DFT results

## Tl2InUS4 [P2/m]
r2SCAN+rVV10 results
calculated band gap: 0.0 eV

## MnFr<sub>3</sub>Br<sub>5</sub> [I4/mcm]
HSE06 results
calculated band gap: 4.6 eV

## ZnCo<sub>2</sub>Sc<sub>6</sub> [Immm]
r²SCAN results
calculated band gap: 0.0 eV

## CuSO4·3H2O [Cc]
HSE06 results
calculated band gap: 4.3 eV

## Zn2Fe3VO8 [C2/m]
HSE06 results
calculated band gap: 1.8 eV

## Cs2CuI2Br4 [I4/mmm]
HSE06 results
calculated band gap: 1.3 eV

## Zr<sub>5</sub>Ge<sub>3</sub> [P6<sub>3</sub>/mcm]
r²SCAN results
calculated band gap: 0.0 eV
measured: band gap = 0 eV (metallic, no gap)

## Tl<sub>3</sub>SbBr<sub>6</sub> [P4<sub>2</sub>/m]
HSE06 results
calculated band gap: 2.6 eV

## N<sub>2</sub>H<sub>10</sub>In<sub>2</sub>B<sub>2</sub>P<sub>4</sub>O<sub>18</sub> [P-1]
HSE06 results
calculated band gap: 6.3 eV

## Sn<sub>2</sub>In<sub>3</sub>RhSc<sub>3</sub> [P-62m]
r²SCAN results
calculated band gap: 0.0 eV

## GaSe<sub>2</sub> [Pm]
HSE06 results
calculated band gap: 0.8 eV

## C<sub>12</sub>H<sub>13</sub>ClN<sub>2</sub>O<sub>4</sub> [P-1]
r2SCAN+rVV10 results
calculated band gap: 1.7 eV